According to r²SCAN, Rb$_{3}$Al$_{2}$(PO$_{4}$)$_{3}$ in Cmc2$_{1}$ has a high-frequency dielectric constant ε$_{∞}$ (r2SCAN) of 2.25.
At the r²SCAN level, BaBiO2I in Cmcm shows a high-frequency dielectric constant ε$_{∞}$ (r2SCAN) of 4.35.
At the r²SCAN level, K$_{4}$HgO$_{3}$ in C2/m shows a high-frequency dielectric constant ε$_{∞}$ (r2SCAN) of 3.12.
At the r²SCAN level, CuGeSeI in P3m1 shows a high-frequency dielectric constant ε$_{∞}$ (r2SCAN) of 9.31.